DFT results

r²SCAN predicts that GaInSbAs in Pmm2, No. 25 has a density of 5.512 g/cm3, an average nearest-neighbour interatomic distance of 2.591 Å, an a of 4.300 Å, a lattice parameter b of 4.339 Å, a c of 6.155 Å and a mean distance d_avg of the 4 nearest atoms from the In site of 2.721 Å.
GGA-PBEsol predicts that CmPd3 in Pm-3m, No. 221 has a magnetization M of 0.00 μB/atom.
LDA gives Hf2Fe2In in P4/mbm (remark: doubtful: it includes the strain energy of another functional's geometry) a ΔE_f of -0.22 eV/atom.
r2SCAN+rVV10 gives Zn3CdSn2O6 in P4mm, No. 99 a ΔE_f of -1.19 eV/atom.